Simulation summary

rev-vdW-DF2 run on the reaction SiH2I2* → SiH2I* + I* on Mo/Si-terminated tetragonal MoSi2(110) (remark: it probably has a faster way to split; further bonds break past the saddle) finished: Si-I bond length in the transition state (breaking bond) = 2.96 Å, imaginary frequency of the transition state (magnitude, rigid slab) = 28 cm⁻¹, net Bader charge of the adsorbate at the transition state = -0.70 e, zero-point energy correction to the forward activation energy = 0.00 eV